{"formula": "bixbyite In2O3", "case": "nitrogen–hydrogen complex (N_O–H_i), μ_tot(q = +1) = 1 μB, μ_tot(q = 0) = 0 μB, q = +1 in a metastable atomic configuration", "xc": "DD-r2SCAN", "remark": "one charge is never the lowest (negative U); such values missed their lab check", "vertical emission energy if radiative (electron capture at charge +1) [eV]": 1.13, "vertical photoionization energy (electron release from charge 0) [eV]": 3.05}